Simulation summary

O substituting for Cl (O_{Cl}) (site 1 of 2) in Cl6KNa2Y (space group R3) (1 in every 18 substituted) was studied in DFT-PBEsol, where its theoretical gap between filled and empty levels equals 0.643 eV.